Within PBEsol+SOC, Y3Ni2O6 (I4/mmm) is found to have an electronic DOS in a window of about ±0.4 eV centered on the Fermi energy of 0.319 states/eV per atom.

Within HISS+SOC, NbW₅ (P-1) is found to have an electronic DOS in a window of about ±0.4 eV centered on the Fermi energy of 0.236 states/eV per atom.

MoIr₅ (P2/m) was studied in r2SCAN, where its electronic DOS in a window of about ±0.4 eV centered on the Fermi energy equals 0.655 states/eV per atom.

LaY₂Fe₃Si₆ (C2/m) was studied in r2SCAN, where its electronic DOS in a window of about ±0.4 eV centered on the Fermi energy equals 0.674 states/eV per atom, its maximum phonon frequency at Γ (simulation cell) equals 398.5 1/cm and its E_mix (ref. LaFeSi₂ and YFeSi₂, both R-3m) equals 15.22 meV per atom.